At the HSE06 level, S on O's site next to a vacancy of Zn in wurtzite ZnO (P63mc) (charge -1, spin 1/2, about Cs symmetry, nucleus: O with 3 Zn at 1.90 Å, 2.99 Å from the atom with the most spin) (remark: this charge is never the stable one) shows an isotropic ¹⁷O hyperfine coupling a of -20.5 MHz, an axial ¹⁷O hyperfine coupling b (A∥ = a + 2b) of -16.4 MHz, a quadrupole coupling eQVzz/h of ¹⁷O of 2.70 MHz, a field-gradient asymmetry η of 0.21, a net spin on the atom (in its Voronoi cell) of 0.099 electrons and a net s spin on the atom (in its PAW sphere) of 0.003 electrons.